Simulation summary

crystal & space group & system & theory & remark & vertical optical emission energy, defect to valence band, charge -1 before capture [eV] \\
\hline
monoclinic HfO$_2$ & No. 14 & S$_\text{O}$, on O bonded to 3 Hf at 2.08 Å on average, magnetization 0 μB per cell at charge 0 and 1 μB per cell at charge -1 & HISS & the host also self-traps holes; such values missed their lab check & 5.35 \\